Calculated properties

At the r²SCAN level, Ta4Fe4Si7 (2 1 1) in I4/mmm, no. 139 shows a surface energy σ of 2.3 J/m².
At the r²SCAN level, YPt2Sn (10-11) in P63/mmc, no. 194 shows a surface energy σ of 1.4 J/m².